Calculated properties

r²SCAN+SOC gives an Y dopant on a Ca site in CaSc2Pt3 (space group P4/mmm) (1 in 4) (remark: doubtful: it includes the strain energy of another functional's geometry) a substitutional energy of -0.54 eV.
r2SCAN meta-GGA gives Cd5HgS5Se (space group Pm) a Cd–neighbour distance averaged over the 4 closest atoms of 2.565 Å and a Hg–neighbour distance averaged over the 4 closest atoms of 2.599 Å.
rMS-RPBEl gives the (10-10) surface plane of La6AlSb2 (space group P-62m) (22.0 Å film) (remark: doubtful: it includes the strain energy of another functional's geometry) a surface energy γ of 0.72 J m-2.
PBEsol+SOC gives a Zn dopant on a Si site in ε-FeSi (1 in 16) (remark: doubtful: the moment doesn't fit the electron count, so bands are partly filled on this k-mesh) a net spin magnetic moment per cell of 14.39 Bohr magnetons, a largest local magnetic moment (spin contribution) of 1.243 Bohr magnetons and a largest magnitude of the atomic orbital moment μ_L of 0.045 Bohr magnetons.
GGA-PBEsol gives Li substituting for Ag in Ca2AgAl7 (space group P-4m2) (1 in 4) an electronic DOS in a window of about ±0.4 eV centered on the Fermi energy of 0.277 states/eV per atom.
HSEsol gives the (100) surface plane of WZnAl2 (space group I-4m2) (5.5 Å film) (remark: doubtful: it includes the strain energy of another functional's geometry) a surface energy γ of 2.63 J m-2.
GGA-PBEsol gives the (110) surface plane of cubic Rb3Bi (6.3 Å film) a surface energy γ of 0.17 J m-2.
HSE06+D3 predicts that a sheet of Li2PdBr6 (space group P-31m) (4 layers) has an ionization energy of 7.85 eV.
PET-OMat-S (machine-learned potential) predicts that La2InGa (space group Fm-3m) has a longitudinal wave velocity of the polycrystalline aggregate of 3.342 km s⁻¹, a S-wave velocity of the polycrystalline material of 1.687 km s⁻¹ and an elastic Debye temperature θ_D of 182.9 K.
HSE06 hybrid DFT predicts that the neutral Sn self-interstitial in PtNi2Sn4 (space group R-3m) (28-atom cell) has an electronic DOS in a window of about ±0.4 eV centered on the Fermi energy of 0.283 states/eV per atom.
HSE03 predicts that the (110) surface plane of RuCoNi (space group I4mm) (10.8 Å film) (remark: doubtful: it includes the strain energy of another functional's geometry) has a surface energy γ of 1.94 J m-2.
DFT-LDA predicts that Ba4SnS5 (space group I4/m) has a photon energy at which the absorption coefficient reaches 10 μm⁻¹ of 1.700 eV, a refractive index at 589 nm of 2.639, a refractive index at 193 nm of 1.927 and an extinction coefficient κ (λ = 193 nm) of 1.637.